Computed values

With PBEsol ΔSCF on r²SCAN+rVV10 geometries, we obtain for a C atom (in C5H5Hf; bonded to H, 2 C and Hf; one of 5 alike) of the adsorbed product of the step O-H* + (O)2Hf(C5H5)(NMe2)* → (O)3Hf(C5H5)* + HNMe2 (earlier: HfCp(NMe2)3 binds at O-H and loses NMe2 as HNMe2, then the grafted group loses NMe2 as HNMe2 to another O-H) on amorphous SiO2 with 4.1 OH groups/nm² (coverage 0.69 per nm²) (remark: not checked against measurements; one small patch, and a learned potential made the glass; the surface is metastable, as it has a lower form; the product may have lower forms) a shift in carbon 1s binding energy from that of carbon bonded to H, 2 C and Hf in gaseous cyclopentadienyltris(dimethylamido)hafnium of 0.67 eV.